First-principles data

Cr1 Cu1 S3 Sn1 (space group Pnma) | r2SCAN+rVV10 (remark: the magnetic order is undecided) | magnetic moment per atom: 0.50 μ_B/atom